Calculated properties

| Compound | Space group | System | Theory | Remark | Result |
|---|---|---|---|---|---|
| Hf3ZrC3N | Cm | O substitutional on N (ON) (next to 3 Hf and 3 Zr), 1 in 6 | DFT (PBEsol) | doubtful: it relaxed to a cell whose proportions differ from the given one's by over 8% | substitution energy -1.7 eV |
| Ca2PbBr6 | - | neutral Pb-on-Ca antisite in a sheet, 27-atom cell | DFT (LDA) | - | electron affinity 3.9 eV |
| Pb8S5SeTe2 | P2/m | neutral antisite Pb on the S sublattice (PbS) (site 3 of 3), 32-atom cell, from the pure elements | hybrid DFT (HSE06) | doubtful: it includes the strain energy of another functional's geometry | formation energy 3.0 eV |
| (100)-oriented intermetallic YNi2Al2 surface | I4/mmm | 4.0 Å film | DFT (r2SCAN) | - | density of states within about 0.2 eV of the Fermi level 0.630 states/eV per atom |
| (0001)-oriented D019 MoCo3 surface | P6_3/mmc | 8.1 Å film | MACE-MPA-0 (machine-learned potential) | - | surface energy 2.5 J/m² |
| scandium gallium nitride Sc3GaN | Pm-3m | neutral antisite Ga on the N sublattice (GaN), 35-atom cell | BEEF-vdW | - | density of states within about 0.4 eV of the Fermi level 0.423 states/eV per atom |
| Cu4CrFeSn2S8 | I-4m2 | - | DFT (r2SCAN) | - | formation energy -0.5 eV per atom |
| VW2B2 | P4/mbm | neutral W vacancy, 30-atom cell, from the pure elements | hybrid DFT (HSE06) | doubtful: it includes the strain energy of another functional's geometry | formation energy 3.4 eV |
| (010)-oriented Hf4NbC2N3 surface | Cm | 6.8 Å film | hybrid DFT (HSE06) | doubtful: it includes the strain energy of another functional's geometry | surface energy 1.6 J/m² |
| yttrium gallium iodide YGaI | P-3m1 | 2D form, 1 layer | r2SCAN+D3(BJ) | - | density of states within about 0.2 eV of the Fermi level 0.199 states/eV per atom |
| intermetallic IrCu7 | P4/mmm | neutral Cu vacancy (VCu) (site 2 of 4), 32-atom cell, Cu-rich | DFT (PBEsol) | - | formation energy 1.3 eV |
| indium vanadium oxide In3VO4 | Imm2 | - | DFT (r2SCAN) | - | volume 19 Å³ per atom |